Computed values

## Ta2O5 [C2/m], (001) surface, 10.3 Å film
DFT-LDA results
mean distance to the nearest neighbour: 1.901 Å
distance between the film's outermost nuclei: 9.147 Å
shortest distance between two atoms: 1.859 Å

## Cu<sub>2</sub>Te<sub>4</sub>BrCl, two-dimensional structure
GGA-PBE results
mean distance to the nearest neighbour: 2.466 Å
height between the outermost atoms: 2.933 Å
lattice constant b: 8.218 Å
mean distance from Cl to its 2 nearest neighbours: 2.321 Å
mean distance from Br to its 2 nearest neighbours: 2.484 Å

## fluorite CdF2 [Fm-3m], (111) surface, 12.5 Å film
r²SCAN results
mean distance to the nearest neighbour: 2.341 Å
distance between the film's outermost nuclei: 10.96 Å
shortest distance between two atoms: 2.341 Å

## PdNiInSb, (100)-cut slab, about 7 Å thick (on the ordered crystal's own axes), with Sn for the outermost In
GGA-PBEsol results
mean distance to the nearest neighbour: 2.548 Å
height between the outermost atoms: 5.894 Å
distance from a replaced site to the nearest atom of the rest of the film: 2.609 Å

## TlSe [P6<sub>3</sub>/mmc, hexagonal], (10-10) surface plane, 4.5 Å film
GGA-PBE results
mean distance to the nearest neighbour: 2.964 Å
distance between the film's outermost nuclei: 2.067 Å
shortest distance between two atoms: 2.964 Å

## W6C5 [C2/m], (010) surface, 9.1 Å film
GGA-PBEsol results
mean distance to the nearest neighbour: 2.106 Å
distance between the film's outermost nuclei: 7.684 Å
shortest distance between two atoms: 2.023 Å

## PbSbO2Br [I4mm], (100) surface, 5.9 Å film
GGA-PBE results
mean distance to the nearest neighbour: 2.359 Å
distance between the film's outermost nuclei: 4.203 Å
shortest distance between two atoms: 1.990 Å

## Ga<sub>4</sub>AlSb<sub>5</sub> [Imm2, orthorhombic], (100) surface plane, 6.5 Å film
r²SCAN results
mean distance to the nearest neighbour: 2.653 Å
distance between the film's outermost nuclei: 4.866 Å
shortest distance between two atoms: 2.639 Å